compound & space group & case & functional & remark & result \\
\hline
C$_{4}$H$_{16}$Cl$_{6}$N$_{2}$Pt & Immm & -2.4% uniaxial strain along [100] & HSE06+D3(BJ) & doubtful & directionally averaged hole effective mass (harmonic mean) 5.726 m_0 \\
In$_{2}$MgSe$_{2}$Te$_{2}$ & C2 & -3.6% biaxial strain in the (001) plane, other dimensions held & DFT-PBEsol & - & directionally averaged hole effective mass (harmonic mean) 0.172 m_0; elastic strain energy 21.56 meV/atom; mean in-plane stress (negative in compression) -3.341 GPa \\
Sr$_{2}$As$_{2}$O$_{2}$S$_{3}$ & C2/m & - & DFT (r2SCAN) & - & directionally averaged hole effective mass (harmonic mean) 0.383 m_0 \\
MgZn5S6 & C222 & -3% uniaxial strain along [001], other dimensions held & DFT-PBEsol & - & directionally averaged hole effective mass (harmonic mean) 0.437 m_0; median optical transition energy 6.300 eV; elastic strain energy 5.988 meV/atom; tension-positive uniaxial stress -3.070 GPa \\
Ba$_{2}$ZnWO$_{6}$ (barium zinc tungstate) & Fm$\bar{3}$m & - & DFT-PBEsol & doubtful & directionally averaged hole effective mass (harmonic mean) 0.820 m_0 \\
Mg$_{2}$C (dimagnesium carbide) & Fm$\bar{3}$m & -2.25% biaxial strain in the (001) plane & TASK & - & directionally averaged hole effective mass (harmonic mean) 0.709 m_0 \\
Pb$_{2}$NaRbP$_{2}$ & P3m1 & - & DFT (LDA) & - & directionally averaged hole effective mass (harmonic mean) 0.384 m_0 \\
Ga$_{2}$TlAg$_{3}$Te$_{6}$ & I$\bar{4}$ & - & DFT (r2SCAN) & - & directionally averaged hole effective mass (harmonic mean) 0.115 m_0; G$_{Hill}$ 15.55 GPa; aggregate Young's modulus Y (VRH) 41.61 GPa; stiffness matrix element C11 56.51 GPa; stiffness matrix element C12 35.99 GPa \\
Ca$_{2}$CN$_{2}$H$_{2}$ & P$\bar{3}$m1 & on the lattice of Sr2CN2H2 & GLLB-SC & - & directionally averaged hole effective mass (harmonic mean) 1.654 m_0 \\
C$_{8}$H$_{12}$ & C2/c & at 4 GPa & GLLB-SC & - & directionally averaged hole effective mass (harmonic mean) 4.697 m_0 \\
K$_{3}$AsP$_{2}$ & C2/c & - & WC & doubtful & directionally averaged hole effective mass (harmonic mean) 2.304 m_0 \\
AtBr2Cl & Cmc21 & - & r2SCAN+D4 & - & directionally averaged hole effective mass (harmonic mean) 1.461 m_0 \\
In$_{2}$AgLiSe$_{4}$ & I$\bar{4}$ & - & DFT (r2SCAN) & - & directionally averaged hole effective mass (harmonic mean) 0.452 m_0 \\
β-silver gallium oxide & - & -1% biaxial strain in the (100) plane & DFT-PBEsol & doubtful: the gap is so narrow that the bands may be inverted & directionally averaged hole effective mass (harmonic mean) 5.482 m_0 \\
NiPtHf$_{2}$Si$_{2}$ & R3m & - & mBEEF & - & directionally averaged hole effective mass (harmonic mean) 0.708 m_0 \\
Ag2AlGaO4 & P2/m & - & SCAN & doubtful & directionally averaged hole effective mass (harmonic mean) 0.774 m_0 \\
vacancy-ordered double perovskite cesium hexachloroplatinate & - & - & GLLB-SC & - & directionally averaged hole effective mass (harmonic mean) 4.509 m_0 \\
In2O3 & Cmc21 & - & hybrid DFT (HSE06) & doubtful & directionally averaged hole effective mass (harmonic mean) 2.657 m_0 \\
C2H5O3Re & P21/c & at 4.5 GPa & r2SCAN+D3(BJ) & doubtful: two programs disagree under rVV10 & directionally averaged hole effective mass (harmonic mean) 2.642 m_0 \\
HgK$_{2}$GeSe$_{4}$ & I$\bar{4}$2m & - & DFT (r2SCAN) & doubtful & directionally averaged hole effective mass (harmonic mean) 1.123 m_0 \\
Al$_{2}$CuAgS$_{4}$ & I$\bar{4}$2m & +1.5% biaxial strain in the (001) plane, other dimensions held & DFT-PBEsol & - & directionally averaged hole effective mass (harmonic mean) 0.538 m_0; elastic strain energy 4.631 meV/atom; mean in-plane stress (negative in compression) 2.578 GPa \\
ZnCu$_{2}$GeS$_{2}$Te$_{2}$ & C2 & - & DFT (r2SCAN) & - & directionally averaged hole effective mass (harmonic mean) 0.290 m_0 \\
delafossite silver aluminate & R$\bar{3}$m & -1.5% uniaxial strain along [11-20] & DFT-PBEsol & doubtful & directionally averaged hole effective mass (harmonic mean) 1.055 m_0 \\
MgPo (magnesium polonide) & F$\bar{4}$3m & - & DFT (LDA) & - & directionally averaged hole effective mass (harmonic mean) 0.212 m_0; G$_{Hill}$ 9.10 GPa; aggregate Young's modulus Y (VRH) 25.01 GPa; stiffness matrix element C11 39.72 GPa; stiffness matrix element C12 29.60 GPa \\
Ag2GaBSe4 & Aem2 & - & DFT (r2SCAN) & doubtful & directionally averaged hole effective mass (harmonic mean) 0.262 m_0 \\
Ge$_{4}$RuP$_{4}$ & P1 & - & DFT (r2SCAN) & - & directionally averaged hole effective mass (harmonic mean) 1.066 m_0 \\
Sn$_{3}$GeO$_{8}$ & Pmmm & +1% biaxial strain in the (010) plane, other dimensions held & DFT-PBEsol & - & directionally averaged hole effective mass (harmonic mean) 1.566 m_0; elastic strain energy 3.344 meV/atom; mean in-plane stress (negative in compression) 5.057 GPa \\
Zr$_{3}$Hf$_{3}$Y$_{4}$O$_{18}$ & Cm & at 5 GPa & DFT-PBEsol & - & directionally averaged hole effective mass (harmonic mean) 1.236 m_0 \\
TiHf$_{3}$S$_{2}$Se$_{6}$ & P3m1 & - & SOGGA11 & doubtful: the gap is so narrow that the bands may be inverted & directionally averaged hole effective mass (harmonic mean) 0.271 m_0 \\
Ag2CdSiSe3Te & Cm & at 1 GPa & DFT (r2SCAN) & - & directionally averaged hole effective mass (harmonic mean) 0.807 m_0 \\
Bi$_{4}$SrBaO$_{12}$ & C2/m & - & mBJ & doubtful & directionally averaged hole effective mass (harmonic mean) 5.046 m_0 \\
SiH$_{4}$ (silane) & I$\bar{4}$3m & -2.4% biaxial strain in the (111) plane, other dimensions held & r2SCAN+D3(BJ) & doubtful & directionally averaged hole effective mass (harmonic mean) 1.273 m_0 \\